Formula; Symmetry; Functional; E_form [eV atom⁻¹]
Ta5C3P2; R-3m; PET-OMat-S (machine-learned potential); -0.71